Calculated properties

| crystal | symmetry | system | functional | remark | A_iso(²⁹Si) [MHz] | ²⁹Si anisotropic HFCC A_aniso (A∥ = A_iso + 2A_aniso) [MHz] |
|---|---|---|---|---|---|---|
| diamond cubic elemental silicon | - | substitutional silver (Ag(Si)), charge -1, spin 1, about C3v symmetry, nucleus: Si with 4 Si at 2.35 to 2.36 Å, 6.02 Å from the atom with the most spin, mean of 3 alike | DD-PBE0 on HSE06 geometries | the ground state is unsure; the isotropic part lacks core polarization | -7.35 | -1.40 |
| 3C-carborundum | - | vacancy–vacancy complex (v(C)–v(Si)), 3C polytype, charge +1, spin 3/2, about C3v symmetry, nucleus: Si with 4 C at 1.88 to 1.89 Å, 4.61 Å from the atom with the most spin, mean of 3 alike | DD-PBE0 on HSE06 geometries | a state with opposed spins is lower; not HSE06's ground state; the isotropic part lacks core polarization | -2.32 | -0.45 |
| beta-trisilicon tetranitride | P6_3/m, hexagonal | tantalum interstitial (Ta(i)), charge +3, spin 1, about S6 symmetry, nucleus: Si with 4 N at 1.71 to 1.80 Å, 3.48 Å from the atom with the most spin, mean of 6 alike | DD-PBE0 on HSE06 geometries | the isotropic part lacks core polarization | -7.93 | -0.62 |
| α-quartz SiO2 | P3221 | Zr on Si's site next to a vacancy of O, charge +1, spin 1/2, about C1 symmetry, nucleus: Si with 3 O at 1.58 to 1.59 Å, with the most spin | DD-PBE0 on HSE06 geometries | this charge is never the stable one; the isotropic part lacks core polarization | -376 | -33.1 |